{"formula": "monoclinic In2SrI4", "sg": "C2/m, No. 12", "case": "(110)-oriented surface, 13.3 Å thick layer", "xc": "r2SCAN+D4", "CBM depth below vacuum [eV]": 2.52}
{"formula": "Ge2AlTaO6", "sg": "R3", "case": "sheet, 1 layer", "xc": "r2SCAN+rVV10", "CBM depth below vacuum [eV]": 3.02}